Computed values

- Fe2Ni3Rh3 (space group Pmmm): r2SCAN bulk modulus 220 GPa
- Y2Pt5Cu5 (space group Pmmm): r2SCAN interband imaginary permittivity ε″ at 0.5 eV 67, interband imaginary permittivity ε″ at 0.75 eV 72, interband imaginary permittivity ε″ at 1 eV 44, interband imaginary permittivity ε″ at 1.25 eV 29, interband imaginary permittivity ε″ at 1.5 eV 26, interband imaginary permittivity ε″ at 2 eV 17
- DyRuSi (space group Pnma): r2SCAN real permittivity ε′ at 633 nm 4.4, imaginary permittivity ε″ at 633 nm 19
- Cr3Ga (space group Fm-3m): r2SCAN magnetisation μ0M 0.64 T, spin polarization P at the Fermi energy -74 %
- V4O5F7 (space group P1): r2SCAN+U shifted to the HSE06 gap static refractive index n(0) 1.91, electronic dielectric constant 3.66, n(589 nm) 1.99, long-wavelength Δn 0.490, birefringence at a wavelength of 589 nm 0.543, V-number 14
- KLi4Ag3F12 (space group Im-3): r2SCAN mean imaginary dielectric constant ε₂ due to interband transitions at wavelengths of 800 to 2500 nm 0.05
- CoSc2SnO6 (space group R3): r2SCAN+U formation enthalpy -2.77 eV per atom
- NbNi15Al4 (space group P4/mmm): r2SCAN total magnetic moment per atom 0.13 Bohr magnetons per atom
- Sc5MgAu4 (space group P4/mmm): r2SCAN avg. Bader charge (Sc) 1.54 e, avg. Bader charge (Au) -1.85 e
- Np2AsN2 (space group P-3m1): r2SCAN volume-specific absorption cross-section σ_abs/V of a small sphere in H₂O (400–700 nm) 14 μm²/μm³, volume-specific absorption cross-section σ_abs/V of a small sphere in H₂O (700–1350 nm) 4.8 μm²/μm³
- YCu2Zn5 (space group Immm): r2SCAN interband imaginary permittivity ε″ at 3 eV 9.9, interband imaginary permittivity ε″ at 5 eV 6.0
- CrSiTe3 (space group R-3): r2SCAN+rVV10 shifted to the HSE06 gap static refractive index n(0) 3.40, electronic dielectric constant 11.5, n(589 nm) 3.91, long-wavelength Δn 0.450, birefringence at a wavelength of 589 nm 0.673, E_onset (direct absorption, α = 1/μm) 1.40 eV
- Ba3SiO3(PO4)(OH) (space group C2): r2SCAN shifted to the HSE06 gap static refractive index n(0) 1.74, electronic dielectric constant 3.03, n(589 nm) 1.76, long-wavelength Δn 0.027, birefringence at a wavelength of 589 nm 0.029, V-number 63
- Sc5Pd2As (space group I4/mcm): r2SCAN interband imaginary permittivity ε″ at 3 eV 8.6, interband imaginary permittivity ε″ at 5 eV 8.6
- ZrTi3Ru4 (space group Pmmm): r2SCAN mean imaginary dielectric constant ε₂ due to interband transitions at wavelengths of 800 to 2500 nm 20
- La3PdN (space group P2/m): r2SCAN+rVV10 N 2p orbital occupancy per atom 3.9, nitrogen 2p band centre (filled states only, Fermi level at zero) -3.09 eV
- SrCaMg (space group P4/nmm): r2SCAN mean Sr Bader volume 29.7 Å³, mean Ca Bader volume 22.7 Å³, mean Mg Bader volume 71.9 Å³
- Ca3PtSn5 (space group P-62m): r2SCAN DOS at EF with SOC 0.37 per eV per atom
- LaPd3Ge (space group I4mm): r2SCAN (remark: metallic, and in good metals electrons carry most of the heat) Pugh ratio (K/G) 3.50, longitudinal sound velocity 4.27 km s⁻¹, sound velocity vT (shear mode) 1.94 km s⁻¹, vm 2.19 km s⁻¹, Debye characteristic temperature 243 K, minimum lattice thermal conductivity κ_min 0.63 W m⁻¹ K⁻¹
- Sr3Ni3Ga4 (space group R3m): r2SCAN Vzz at the Sr nucleus -7.45 ×10²¹ V/m², η of the EFG at Sr 0.16, size of the Sr NMR quadrupolar coupling CQ 55.0 MHz, highest nuclear quadrupole resonance frequency of strontium 9.14 MHz, Vzz at the Ni nucleus 1.55 ×10²¹ V/m², η of the EFG at Ni 0.85
- La2Pt4Zn3Sn (space group P-4m2): r2SCAN closest Pt–Zn contact distance 2.48 angstrom, closest Pt–Sn contact distance 2.65 angstrom, closest La–Zn contact distance 3.31 angstrom
- Nb2PtSi2 (space group C2/m): r2SCAN mean Nb Bader volume 14.6 Å³, mean Pt Bader volume 21.1 Å³, mean Si Bader volume 13.6 Å³
- Li4Y3SbS8 (space group R-3m): r2SCAN ΔE(VB1–VB2) 1.19 eV
- In6SnBi2 (space group C2/m), 119Sn Mössbauer parameters: r2SCAN+rVV10 Sn Mössbauer isomer shift with respect to CaSnO3 or SnO2 2.65 mm/s, ΔEQ(Sn) 1.15 mm/s, Vzz at the Sn nucleus -12.4 ×10²¹ V/m², η of the EFG at Sn 0.85
- V4W2Al3 (space group P-1): r2SCAN (remark: metallic, and in good metals electrons carry most of the heat) Pugh ratio (K/G) 2.04, longitudinal sound velocity 6.10 km s⁻¹, sound velocity vT (shear mode) 3.32 km s⁻¹, vm 3.70 km s⁻¹, Debye characteristic temperature 453 K, minimum lattice thermal conductivity κ_min 1.2 W m⁻¹ K⁻¹
- RbKTl2O2 (space group Cm): r2SCAN computed spin-orbit-corrected direct band-gap energy 2.03 eV
- Cu2MgInS4 (space group I-42m): r2SCAN mean atomic volume 20.6 Å3/atom
- Ba4PdO6 (space group R-3c): r2SCAN shifted to the HSE06 gap E_onset (direct absorption, α = 1/μm) 3.27 eV, computed blueshift of the absorption onset from the bandgap 0.38 eV, E_onset (direct absorption, α = 10/μm) 3.67 eV, α_dir(589 nm) 0.00 per μm, ideal solar cell efficiency η (thickness L = 0.5 μm, direct absorption) 2.4 %
- SrCoTeO5 (space group C2/c): r2SCAN+U mean Sr Bader volume 17.0 Å³, mean Co Bader volume 11.6 Å³, mean Te Bader volume 8.5 Å³, mean O Bader volume 14.4 Å³
- LiAsBr4 (space group C2/c): r2SCAN+rVV10 mean atomic volume 27.0 Å3/atom
- CuZn13 (space group C2/m): r2SCAN volume-specific absorption cross-section σ_abs/V of a small sphere in H₂O (400–700 nm) 5.6 μm²/μm³, volume-specific absorption cross-section σ_abs/V of a small sphere in H₂O (700–1350 nm) 1.8 μm²/μm³
- La4ScZn (space group P4/mmm): r2SCAN total magnetic moment per atom 0.03 Bohr magnetons per atom